O vacancy near the interface of SiO2 on Si0.25Ge0.75(001) at its own lattice constant, 2-coordinated site (all Si) in amorphous SiO2, 0.5 Å away from interface 2 | HISS (remark: one site in one model; shallow levels aren't counted) | stable charge state for E_F from E_V to E_C in Si0.25Ge0.75 0.00 e